1. monoclinic ZrTiSe4 (P2/m, #10): OFR2 (remark: doubtful: it includes the strain energy of another functional's geometry) mixing energy relative to TiSe2 and ZrSe2 in the P-3m1 structure 19.66 meV/atom